Calculated properties

Q: What does r²SCAN with half a core hole give for an O atom (neighbours Zn at 1.88 Å (which has 4 O), In at 2.02 Å (5 O), In at 2.08 Å (6 O); 3.49 Å from the defect) at an O vacancy (charge +2; the missing O was bonded to 4 In; nearest metals In at 2.3 Å, In at 2.7 Å, In at 2.7 Å, In at 2.9 Å and In at 3.5 Å) in amorphous In-Zn oxide (In:Zn = 5:1) (1 eV broadening, energy scale calibrated to ZnO's measured peak) (remark: such values missed their lab check; a learned potential made the glass; includes a lasting rearrangement of the glass)?
A: The onset of the O K-edge absorption (where the cross-section reaches 0.25 Mb) is 531.18 eV, the centroid of the O K-edge absorption (over 528 to 548 eV) is 538.85 eV, the peak energy of the O K-edge absorption (1st of 5 peaks) is 533.5 eV, the peak energy of the O K-edge absorption (2nd of 5 peaks) is 535.9 eV, the peak energy of the O K-edge absorption (3rd of 5 peaks) is 537.6 eV and the peak energy of the O K-edge absorption (4th of 5 peaks) is 542.4 eV.

Task: estimate the r²SCAN ΔSCF on r²SCAN+rVV10 geometries result for a surface N atom (bonded to H and Si, and to Sb of the adsorbate; accepting an H bond from N, donating an H bond to N; level with the adsorbate-free surface's top heavy atom) beside the adsorbed product of the step N-H* + Sb(NMe2)3 → N-Sb(NMe2)2* + HNMe2 on (0001) face of beta-Si3N4 bearing 6.0 NH2 and 6.0 NH species per square nanometre (coverage 0.67 per nm²) (remark: its lab check passed, but had no case like this; the product may have lower forms; less sure, as electrons probably drifted into a level that the hole pulls down).
Answer: core-level N 1s binding energy (from the vacuum level of the adsorbate-free surface, calibrated to one measured line) 401.03 eV, core-level N 1s binding-energy shift (relative to the substrate's own line) 0.61 eV and final-state (screening) part of the N 1s shift (relative to the substrate's own line) -0.04 eV

Task: estimate the r²SCAN+rVV10 result for Au_5 cluster on clean Si-Co-Si-trilayer-terminated CoSi2(111) (lowest form found, unreacted with the surface) (remark: this method missed its lab check; a larger cell may hold a lower, longer shape).
Answer: binding energy per atom against isolated adatoms (positive if bound) -0.33 eV, energy to detach one atom as an isolated adatom -0.32 eV, energy per atom relative to the bulk metal -0.01 eV, binding energy per atom against free atoms (positive if bound) 3.83 eV and energy to split into adsorbed clusters of 3 and 2 atoms 0.05 eV

Q: What does r²SCAN with semicore states give for an O atom (bonded to 2 Ga and 1 Zn at 1.87 to 1.90 Å) in amorphous Ga-Zn mixed oxide with a molar Ga-to-Zn ratio of 1:2 (defect-free, quenched sample 5) (remark: such values missed their lab check; a learned potential made the glass)?
A: The quadrupole coupling C_Q of ¹⁷O is 4.56 MHz.

Task: estimate the r²SCAN+rVV10 result for the Pd(100) surface carrying 6.6 adsorbed chlorine atoms per nm², with no termination before adsorption (1.21 nm² cell) (remark: from a provisional projection; its electronic state is in doubt; r2SCAN+rVV10's magnetism here may be an artefact).
Answer: mean ICOHP of the intact back bonds to Pd before the modification (surface Pd bonded to 2 Cl of the added atoms) -0.94 eV and mean ICOHP of the intact back bonds to Pd after the modification (surface Pd bonded to 2 Cl of the added atoms) -0.82 eV

Q: What does transition-state theory on HSE06-D3(BJ)//r²SCAN+rVV10 give for the reaction O-H* + Ta(NMe2)5 → O-Ta(NMe2)4* + HNMe2 (first ligand exchange) on hydroxylated β-Ga2O3(010) with 5.8 terminal and 5.8 bridging OH/nm² (1.37 nm² cell) (remark: r2SCAN+rVV10 missed its lab check on barriers)?
A: The log10 of the rate constant of crossing the barrier in s⁻¹ (from the adsorbed state, 100 °C) is 7.0, the log10 of the rate constant of crossing the barrier in s⁻¹ (from the adsorbed state, 200 °C) is 8.0, the log10 of the rate constant of crossing the barrier in s⁻¹ (from the adsorbed state, 300 °C) is 8.7 and the log10 of the rate constant of crossing the barrier in s⁻¹ (from the adsorbed state, 400 °C) is 9.2.

Task: estimate the RPBE result for titania in P42/mnm (rutile-type structure, in tension along [001], other stresses relaxed) (remark: the same calculation in r2SCAN missed its lab check; in r2SCAN an instability sets in before the peak).
Answer: ideal tensile strength (first peak of the true stress) 41.8 GPa

Task: estimate the r²SCAN+rVV10 result for AsH3 on unpassivated InP(110) (coverage 0.68 per nm², intact) (remark: this method missed its lab check).
Answer: adsorption energy (negative if bound) -0.65 eV

Q: What does RPBE//rev-vdW-DF2 give for HCOOH* → CHOH* + O* on Ru(0001) precovered with 5.9 O/nm² (1.02 nm² cell) (remark: the barrier may be too high, as the path starts above the reactants' lowest state)?
A: The activation barrier from the adsorbed reactant is 1.50 eV, the reverse activation barrier from the separately adsorbed products is 0.80 eV and the energy of the transition state less that on the clean surface, both relative to the gas is 0.53 eV.

Task: estimate the binary-encounter-Bethe (BEB) theory on G0W0 levels//ωB97X-D3(BJ) result for gaseous Ta(NEt)Br3 (name: tribromo(ethylimido)tantalum) (remark: not checked against measurements).
Answer: total electron-impact ionization cross section at 70 eV 25.1 Å², total electron-impact ionization cross section at 100 eV 23.9 Å², total electron-impact ionization cross section at 200 eV 18.3 Å², total electron-impact ionization cross section at 500 eV 10.5 Å² and total electron-impact ionization cross section at 1000 eV 6.27 Å²

Task: estimate the r²SCAN result for C at the O position in ferroelectric orthorhombic hafnium dioxide (on the O site with 3 Hf neighbours at a mean 2.10 Å, net spin 1 μB at charge +1 and 0 μB at charge 0, in a metastable form at charge +1) (remark: such values missed their lab check).
Answer: emission width at 0 K (electron capture at charge +1) 0.49 eV and emission width at 0 K (hole capture at charge 0) 0.50 eV

Q: What does optB88-vdW//rev-vdW-DF2 give for SiH3 adsorbed on Ru/Si-terminated CsCl-type RuSi(110) precovered with 12.3 O per nm² (0.97 nm² cell) (remark: the same calculation in rev-vdW-DF2 missed its lab check on clean surfaces; the surface itself rearranges; the layer rearranges into a lower form than its reference; the search may have missed a lower arrangement of the layer; may include a further rebuilding of the surface)?
A: The formation energy (against SiH4(g) and H2(g)) is -0.15 eV and the change in adsorption energy from the clean surface (positive if weaker) is 1.05 eV.